First-principles data

tetragonal ordered Zn₀.₂Hg₀.₈S₀.₈Te₀.₂ [I4̄] | vdW-DF-cx | calculated VBM–CBM gap 0.0 eV
BeAg2PbTe3Se [P1] | HSE (remark: doubtful) | calculated VBM–CBM gap 0.5 eV
orthorhombic AuTa [Cmme] | mBEEF | calculated VBM–CBM gap 0.0 eV
Zr3PdPt2Zn3In3 [Imm2] | r2SCAN+D3(BJ)-ATM | calculated VBM–CBM gap 0.0 eV
Mg2CdZn2S5 [I-4m2], +1.5% biaxial strain in the (001) plane | r²SCAN | calculated VBM–CBM gap 2.7 eV
orthorhombic ordered Ge₀.₂₅Si₀.₇₅ [Cmcm] | r2SCAN0 | calculated VBM–CBM gap 1.8 eV
rhombohedral ordered CaS₀.₅Te₀.₅ [R3̄m] | TASK | calculated VBM–CBM gap 2.6 eV
LiNbO3-type ZnGeO3 [R3c] | WC | calculated VBM–CBM gap 1.4 eV
CuGa3Sb2Te2 [P-4m2], on the lattice of CuGa3As2Te2 | r²SCAN | calculated VBM–CBM gap 0.5 eV
tetragonal AlAu₅Mg [P4/mmm] | HSE | calculated VBM–CBM gap 0.0 eV
monoclinic ordered Mg₀.₄Cd₀.₄Hg₀.₂Se₀.₂Te₀.₈ [Cm] | B3PW91 | calculated VBM–CBM gap 1.9 eV
Hg2Zn3Se4Te [R3m], at 8 GPa | r2SCANh | calculated VBM–CBM gap 0.8 eV
tetragonal Ca₃Cu₂Mg [P4/mmm], +1% biaxial (100) strain at constant perpendicular cell length | HSE | calculated VBM–CBM gap 0.0 eV
HgF [I4/mmm] | r²SCAN | calculated VBM–CBM gap 1.6 eV
trigonal Bi₆Ga₅In [P3m1] | HSE | calculated VBM–CBM gap 0.0 eV
orthorhombic S₂Zr [Cmc2₁] | optB88-vdW | calculated VBM–CBM gap 1.0 eV; vs lab value: S2Zr (phase not stated): band gap = 1.68 eV (indirect)
InAl3P2Sb2 [Cmm2] | HSE | calculated VBM–CBM gap 1.1 eV
CaLuGaSi [Amm2], on the lattice of CaLaGaSi | GGA-PBEsol | calculated VBM–CBM gap 0.0 eV
orthorhombic GaInS₂Se [Cmc2₁] | HSE06+D3(BJ) | calculated VBM–CBM gap 2.4 eV
monoclinic F₂PtS₆ [C2/m], fixed NiS₆F₂ cell | DD-r2SCANH+SOC | calculated VBM–CBM gap 2.8 eV
monoclinic ordered CaCu₂Te₁.₅Se₀.₅ [Cm], at 3 GPa | GGA-PBEsol | calculated VBM–CBM gap 0.6 eV
triclinic HgMg₃S₂Se₄Zn₂ [P1] | HSE | calculated VBM–CBM gap 2.4 eV
cubic Be₃Se₄Zn [P4̄3m], at 12 GPa | HSE | calculated VBM–CBM gap 3.3 eV
rhombohedral ClH₆IO₂ [R3m], biaxial ε_∥ = -1%, (0001) plane | rVV10 | calculated VBM–CBM gap 4.1 eV
cubic IrSiTa [F4̄3m], under uniaxial strain of -1.5% in the [111] direction | vdW-DF-C09 | calculated VBM–CBM gap 0.7 eV
trigonal CaS₃Sn₂ [P3̄m1] | HSE | calculated VBM–CBM gap 0.9 eV
rhombohedral As₄HgIn₄S [R3m] | r²SCAN (remark: doubtful: the gap is so narrow that the bands may be crossed or inverted) | calculated VBM–CBM gap 0.0 eV
monoclinic Hg₂SSe₄TeZn₄ [Cm] | HSE12 | calculated VBM–CBM gap 1.0 eV
trigonal PbSn₅Te₆ [P3̄1m] | LAK | calculated VBM–CBM gap 0.0 eV
rhombohedral ordered In₀.₈Ga₀.₂As₀.₈Sb₀.₂ [R3m], fixed In₄GaP₄Sb cell | HSE | calculated VBM–CBM gap 0.0 eV
tetragonal CuInSc₂ [P4/mmm] | HSE | calculated VBM–CBM gap 0.0 eV
tetragonal N₄Sc₂SnZn [I4̄] | mBEEF | calculated VBM–CBM gap 2.5 eV